Computed values

crystal  case  theory  remark  shortest bond length Al-Al [Å]  longest bond length Al-Al [Å]  bond length Al-O (to the adsorbate) [Å]
clean Al(111)  surface Al atom (bonded to 7 Al, and to O of the adsorbate; 0.2 Å above the adsorbate-free surface's top heavy atom; one of 2 alike) beside intact adsorbed CO2, areal coverage of 0.91 per square nanometer  r2SCAN+rVV10  at best metastable, as a reacted form is lower  2.68  2.95  1.85